Simulation summary

Within r²SCAN, vacancy-mediated Cd diffusion in AlSc (Pm-3m) (Al-site substitutional–vacancy pair, vacancy also on the Al site) is found to have a Bader charge of Cd in the lowest-energy configuration of -1.17 e, a local magnetic moment on Cd in the most stable configuration of 0 μB, a ground-state relaxation volume of 2.8 Å^3, a shortest Cd-Sc distance in the lowest-energy state of 2.93 angstrom and a shortest Cd-Al distance in the lowest-energy state of 3.32 angstrom. antipolar orthorhombic Pbca HfO2 with a barium cation fraction of 6.25% and a compensating oxygen-vacancy concentration of 3.12% of O sites (epitaxial constraint: polar phase (001), biaxial strain -2%, orientation of lowest energy for this phase, 1 SQS, Hf30Ba2O62) was studied in LDA (remark: not checked against measurements), where its shortest edge length of the pseudo-cubic unit cell equals 4.873 angstrom, its pseudocubic lattice parameter bpc, with apc ≤ bpc ≤ cpc equals 5.121 angstrom and its longest edge of the pseudocubic cell equals 5.228 angstrom. Within r²SCAN, one impact of a neutral 35 eV Ar atom on clean Si0.5Ge0.5(100)-p(2×2) surface with buckled dimers (0 K slab, normal-incidence trajectory whose line lies 0.80 Å from one Ge at the top and 1.81 Å from another Ge 1.5 Å under the top, taken at the projectile's force maximum) (remark: not checked against measurements; one trajectory, not a mean) is found to have a potential energy relative to the slab at rest and the projectile at infinity of 15.63 eV. Within r2SCAN+rVV10, the band of the bend of OH bonded to Si (the higher in wavenumber of 2 such; one mode per cell) at the reacting site before the step O-H* + HfCl4 → O-HfCl3* + HCl on a-SiO2 terminated by OH at an areal density of 4.1 nm⁻² (simulation cell of 1.5 nm²) (remark: such values missed their lab check in r2SCAN+rVV10; one small patch, and a learned potential made the glass) is found to have a harm. freq. of 1078 cm⁻¹. Within r2SCAN+rVV10, an unsupported 8-cation-layer ZrO2 (100) slab cleaved from the tetragonal P42/nmc phase (indices w.r.t. 3.6×3.6×5.2 Å cell, 2×1 in-plane repeat, clean) (remark: not checked against measurements; it may have no barrier to the lower form; only metastable) is found to have an average bond length in cation layer 1 from the surface with the higher vacuum level of 2.058 angstrom, an average bond length in cation layer 2 from the surface with the higher vacuum level of 2.146 angstrom, an average bond length in cation layer 3 from the surface with the higher vacuum level of 2.155 angstrom, an average bond length in cation layer 4 from the surface with the higher vacuum level of 2.155 angstrom, an average bond length in cation layer 5 from the surface with the higher vacuum level of 2.157 angstrom and an average bond length in cation layer 6 from the surface with the higher vacuum level of 2.175 angstrom. The etch step (*N)3SiF + H2O(g) → (*N)2SiF(OH) + *NH (H2O breaking the Si-N back bond) on (10-10) surface of β-Si3N4 terminated by NH2 (4.5 nm⁻²) and NH (4.5 nm⁻²) (in-plane cell area of 1.32 nm²) was studied in HSE06-D3(BJ)//r2SCAN+rVV10 (remark: not checked against measurements), where its energy of adsorption before reaction (negative = favourable) equals -0.65 eV and its energy of reaction from isolated reactants to product at the most favorable site sampled equals -0.26 eV. Within r2SCAN with a full core hole, an O atom (neighbours Ga at 1.93 Å (which has 4 O), Ga at 1.93 Å (4 O), Zn at 1.99 Å (4 O), Zn at 2.20 Å (4 O); 2.36 Å from the defect) at an O vacancy (charge +2; the missing O was bonded to 1 In, 2 Ga and 1 Zn; nearest metals In at 2.2 Å, Ga at 2.3 Å, Ga at 2.3 Å, Zn at 2.4 Å and Ga at 3.2 Å) in a-InGaZnO (In:Ga:Zn = 1:2:1) (remark: such values missed their lab check; a learned potential made the glass; includes a lasting rearrangement of the glass) is found to have a ΔE_onset (O K-edge XAS, relative to the same atom without the defect) of 0.33 eV and a centre-of-gravity shift of the O K-edge absorption spectrum with respect to the same atom in the defect-free cell of -0.46 eV. a near-interface H-decorated Al_Si defect in the polar-face SiO2/4H-SiC stack (3.2 Å inside 4H-SiC from interface 1, SiO2/4H-SiC on the (0001) Si face) was studied in r²SCAN (remark: one site in one model; not checked against measurements), where its reaction energy of defect passivation against molecular H2, with the Fermi level half the band gap above the 4H-SiC valence band edge (positive if endothermic, negative if exothermic) equals 0.90 eV. Within harmonic transition-state theory on rev-vdW-DF2, O2 dissociation (O2* → 2 O*) on Ru(0001) with 9.8 preadsorbed CO per nm² (A = 1.02 nm²) (remark: this method missed its lab check on clean surfaces' barriers) is found to have a log10 k_fwd (s⁻¹) at 200 °C of 12.0, a log10 k_fwd (s⁻¹) at 300 °C of 12.2, a log10 k_fwd (s⁻¹) at 400 °C of 12.3 and a lg(k_rev/s⁻¹) at 300 °C, site-normalised, unit coverages of -16.0. the gas-phase oxidative-addition pathway from RuCl2(CO)2 + N2H4 to Ru(NH2)2Cl2(CO)2 was studied in transition-state theory with Eckart tunneling on PBE0-D3(BJ)//ωB97X-D3(BJ) (remark: the same calculation in ωB97M-V missed its lab check on rates; spin-contaminated; may be far slower at low pressure; the pair may be trapped as a complex), where its log10 rate constant (cm3 molecule-1 s-1, 100 °C, high-P limit) equals -20.5, its log10 rate constant (cm3 molecule-1 s-1, 200 °C, high-P limit) equals -19.2, its log10 rate constant (cm3 molecule-1 s-1, 300 °C, high-P limit) equals -18.3 and its log10 rate constant (cm3 molecule-1 s-1, 400 °C, high-P limit) equals -17.6. Within r²SCAN, an O atom (bonded to 3 Ga; 3.62 Å from the defect) at an O vacancy (charge 0; the missing O was bonded to 2 Ga and 1 Zn; nearest metals Ga at 1.3 Å, Zn at 1.8 Å, Ga at 2.4 Å, Ga at 2.9 Å and Zn at 3.5 Å) in a-GaZnO (Ga:Zn = 5:1) (remark: such values missed their lab check; a learned potential made the glass) is found to have a ¹⁷O quadrupolar coupling constant C_Q of 4.55 MHz and an EFG tensor asymmetry of 0.22. Within RPBE//rev-vdW-DF2, adsorbed H2O on Ir(111) with preadsorbed CH2CHCH2 at 2.9 per nm² (A = 1.03 nm²) (remark: the same calculation in rev-vdW-DF2 missed its lab check on clean surfaces) is found to have a chemisorption or physisorption energy (negative if bound) of 0.06 eV.